TiSi2 in Fddd, with a the shortest axis and c the longest by r2SCAN + defect scattering theory (remark: not checked against measurements; a host atom left its site as it relaxed; another form has nearly the same energy) -> residual resistivity per at.% of excess Si (dilute limit, with interstitial Si as the compensating defect) 26.5 μΩ cm